Computed values

4H-SiC(0001)–H (one H per topmost Si) after Cl substitution at 9.2 sites per nm², in-plane supercell area: 0.98 nm2 by r2SCAN+rVV10 (remark: a rebuilt layer, which a real surface needn't reach; on the hexagonally stacked one of this polytype's two terraces) -> n$_{bb}$,broken per simulation cell 12
indium gallium oxide (amorphous, 1 In per 5 Ga), Ga atom (bonded to 4 O at 1.80 to 1.91 Å), quenched, defect-free, sample ID 4 by LAK on r2SCAN geometries (remark: such values missed their lab check; a learned potential made the glass) -> ⁷¹Ga quadrupolar coupling constant C_Q -17.0 MHz
amorphous In-Zn oxide (In:Zn = 1:1), O atom (bonded to 3 In and 1 Zn; 2.90 Å from the defect) at interstitial H (charge +1; as a hydroxyl; nearest metals Zn at 2.5 Å, Zn at 2.5 Å, Zn at 2.5 Å, In at 2.7 Å and In at 2.8 Å) by LAK on r2SCAN geometries (remark: such values missed their lab check; a learned potential made the glass; includes a lasting rearrangement of the glass) -> C_Q (e²qQ/h) of ¹⁷O -2.82 MHz
hydroxylated w-ZnO(10$\bar{1}$0) (3.0 terminal OH, 3.0 bridging OH and 3.0 H$_{2}$O per nm²), reaction O-H* + InMe3 → O-InMe2* + CH4 (first ligand exchange), 1.34 nm² simulation cell by r2SCAN+rVV10 (remark: this method missed its lab check on barriers; other bonds change too) -> E$_{a}$ from the adsorbed state 0.58 eV, energetic span δE, max(E$_{j}$ − E$_{i}$) with state j after state i, desorption included 0.58 eV
amorphous 2:1:3 indium-gallium-zinc oxide, O atom (bonded to 2 In and 2 Zn; 3.72 Å from the defect) at interstitial H (charge -1; as a hydroxyl; nearest metals Ga at 2.3 Å, In at 2.7 Å, Zn at 2.7 Å, In at 2.9 Å and In at 3.0 Å) by DFT-r2SCAN (remark: such values missed their lab check; a learned potential made the glass; the structure isn't a minimum in HSE06; it may ionize in a larger cell; metals trap two of the electrons, and in HSE06 such forms are almost never as stable as charge +1; the sign means little, as η is near 1) -> C_Q (e²qQ/h) of ¹⁷O 1.63 MHz, electric field gradient asymmetry parameter 0.94
hydroxylated monoclinic HfO2(001), with 7.6 bridging OH per nm², band of the skeletal bend at Si bonded to three C and O (mixed with the rock of CH3 bonded to Si; one mode per cell) at the reacting site after the step O-H* + SiMe3(NMe2) → O-SiMe3* + HNMe2, 1.1 nm² cell by DFT-PBEsol (remark: such values missed their lab check in r2SCAN+rVV10; the product may have lower forms; less sure, as it couples to atoms that were held) -> band position (harmonic approximation) 299 cm⁻¹
CoCp(CO)2 adsorbed on Si0.5Ge0.5(100), with OH on each dimer's Si and H on its Ge, on alternate sides of the row, coverage 0.82 per nm², intact by HSE06-D3//r2SCAN+rVV10 (remark: not checked against measurements; one random arrangement of the alloy) -> ΔE$_{ads}$ (negative means binding) -0.71 eV
RhAl (rhodium aluminide) (Pm$\bar{3}$m), Ta diffusion via vacancies, substitutional on the Al site, paired with V_Al by RPBE on r2SCAN geometries (remark: not checked against measurements; activation energies built on it missed their lab check) -> activation energy for migration in three dimensions 3.10 eV, energy of the highest solute–vacancy exchange transition state above the lowest-energy solute–vacancy pair 3.10 eV
anatase (titanium(IV) oxide), substitutional N impurity at the O site (NO), net magnetization 1 μB (q = +2), 0 μB (q = +1), metastable geometry for q = +2 by DFT-r2SCAN (remark: one charge is never the lowest (negative U); the host also self-traps holes; such barriers missed their lab check, and real ones can be far lower) -> Marcus barrier height for hole trapping at the defect with charge +1 0.06 eV
HfB2 (P6/mmm), Ti migration by the vacancy mechanism, on Hf's site, paired with a vacancy of Hf by optB86b-vdW on r2SCAN geometries (remark: the same calculation in r2SCAN missed its lab check; may not be converged with the cell's size) -> activation energy of diffusion at a fixed vacancy concentration 6.19 eV
β-Si$_{3}$N$_{4}$(0001) functionalized with 6.0 NH$_{2}$ and 6.0 NH per square nanometer, reaction N-H* + Zr(MeCp)2Me(OMe) → N-Zr(MeCp)2(OMe)* + CH4 (first ligand exchange), computational cell spanning 1.50 nm^2 by rev-vdW-DF2//r2SCAN+rVV10 (remark: r2SCAN+rVV10 missed its lab check on barriers) -> activation energy E$_{a}$ measured from the adsorbed state 1.59 eV, E(TS) − E(separated reactants) 0.92 eV, reverse barrier from the adsorbed products 2.07 eV, overall barrier height including desorption, max(E$_{j}$ − E$_{i}$) over all states i and later states j 1.59 eV
(101)-oriented α-cristobalite SiO$_{2}$ with surface concentrations of 2.4 × 10¹⁴ OSi(CH3)3/cm² and 2.4 × 10¹⁴ OH/cm², Ti atom (bonded to 4 Br, and to O of the surface) of intact adsorbed TiBr4, surface coverage 0.61 nm⁻² by PBEsol ΔSCF on r2SCAN+rVV10 geometries (remark: its lab check passed, but had no case like this; one of several forms of this termination; its calibration, in a metal, may not carry over; less sure, as electrons probably drifted into a level that the hole pulls down; less sure for a transition metal in a compound) -> binding energy E$_{b}$ of the titanium 2p3/2 level with respect to the vacuum level of the surface without adsorbates (calibrated to one measured line) 462.20 eV